{"formula": "an O vacancy with added H near the interface of amorphous HfO2 on amorphous Al2O3", "case": "0.9 Å into the amorphous HfO2 from interface 1", "xc": "r2SCAN", "remark": "one site in one model; shallow levels aren't counted; the passivant doesn't stay bonded at the defect; includes a wider rearrangement of the stack; its depth differs with its charge", "thermodynamically stable charge state with EF at the valence band maximum of amorphous HfO2 [e]": 3, "stable charge state at the CBM of amorphous HfO2 [e]": -1}
{"formula": "complex of an O vacancy and 2 substitutional Al (replacing 2 neighboring Hf) close to the amorphous HfO2/amorphous SiO2 interface", "case": "1.2 Å into the amorphous HfO2 from interface 1", "xc": "HISS", "remark": "one site in one model; shallow levels aren't counted; a nearby site is lower; a lower state of another sort isn't counted; includes a wider rearrangement of the stack", "thermodynamically stable charge state with EF at the valence band maximum of amorphous HfO2 [e]": 2, "stable charge state at the CBM of amorphous HfO2 [e]": -2}